gaseous CrI3⁻, quintet, anion of: chromium triiodide
functional: ωB97X-D3(BJ)
zero-point energy: 0.052 eV

gaseous Ru(dmbd)(CO)3⁺, doublet, cation of: tricarbonyl(2,3-dimethylbutadiene)ruthenium
functional: ωB97X-D3(BJ)
zero-point energy: 4.648 eV

gaseous SnBr4⁻, doublet, anion of: tin tetrabromide
functional: ωB97X-D3(BJ)
zero-point energy: 0.066 eV
lowest harmonic wavenumber: 24 cm-1
highest harmonic wavenumber: 234 cm-1

gaseous Si(CH2Ph)F3, name: (benzyl)trifluorosilane
functional: ωB97X-D3(BJ)
zero-point energy: 3.534 eV

gaseous SiMe(OEt), name: ethoxo(methyl)silicon
functional: ωB97X-D3(BJ)
zero-point energy: 2.920 eV

gaseous InEt2, name: diethylindium
functional: ωB97X-D3(BJ)
zero-point energy: 3.490 eV

gaseous IrCp(CO)(PMe3), name: carbonyl(cyclopentadienyl)(trimethylphosphine)iridium
functional: ωB97X-D3(BJ)
zero-point energy: 5.710 eV

gaseous Ni(CO)2(CNMe)⁻, doublet, anion of: dicarbonyl(methyl isocyanide)nickel
functional: ωB97X-D3(BJ)
zero-point energy: 1.691 eV

gaseous IrH(chd), name: (1,3-cyclohexadiene)hydridoiridium
functional: ωB97X-D3(BJ)
zero-point energy: 3.620 eV

gaseous GeMe3I⁺, doublet, cation of: iodotrimethylgermane
functional: ωB97X-D3(BJ)
zero-point energy: 3.025 eV

gaseous Ru(CO)2(NH3)⁺, doublet, cation of: amminedicarbonylruthenium
functional: ωB97X-D3(BJ)
zero-point energy: 1.537 eV

gaseous In(NHMe), name: (methylamido)indium
functional: ωB97X-D3(BJ)
zero-point energy: 1.429 eV
lowest harmonic wavenumber: 146 cm-1
highest harmonic wavenumber: 3587 cm-1